Computed values

crystal  space group  case  theory  surface energy [J/m2]
NbSrO3 (121) surface  Pnma  -  DFT (r2SCAN)  1.47
PtTa18Ge11 (110) surface  C2  -  DFT (r2SCAN)  1.81
Ta2Mo3Si  P63/mmc  (10-11) surface  r2SCAN+rVV10  3.13
Ni13Fe3 (0001) surface  P-6m2  -  DFT (r2SCAN)  2.12
cadmium diarsenide (010) surface  P21/c  -  r2SCAN+rVV10  0.58
CuPdY (110) surface  Pmma  -  DFT (r2SCAN)  1.17
Al15Mg2Ba2 (0001) surface  R-3m  -  r2SCAN+rVV10  0.87
PtPb2  I4/mcm  (100) surface  DFT-PBEsol  0.51